Calculated properties

* argutite (GeO2), Cu_i center, most stable configuration on the diffusion path: DFT-r2SCAN (remark: not checked against measurements) relaxation volume (charge +2, Fermi level at the valence band top) 15.5 Å³, relaxation volume (charge +2, Fermi level at the conduction band bottom) 32.0 Å³